Calculations on perovskite SrZrO3 with 2 Y for Sr and 1 Sr vacancy in 8 formula units (lowest arrangement found, stress-free, space group Pm) with r2SCAN+rVV10 (remark: not checked against measurements) yield a ⟨Y–X⟩ bond length of 2.435 Å, a minimum Y bond distance d_min of 2.290 Å, an effective number of nearest neighbors around Y of 7.7, a maximum displacement of yttrium atoms from their ideal sites of 0.41 Å, a ⟨Sr–X⟩ bond length of 2.610 Å and a minimum Sr bond distance d_min of 2.422 Å.